| Crystal | System | Theory | Smallest interatomic distance between non-bonded adsorbate O and surface Mg atoms [Å] | Maximum change in O–O bond length upon adsorption [Å] |
|---|---|---|---|---|
| O2 adsorbed on fluorinated MgO(111), with 13.1 bridging F per nm² | coverage 1.09 per nm², intact | r²SCAN+rVV10 | 3.57 | 0.000 |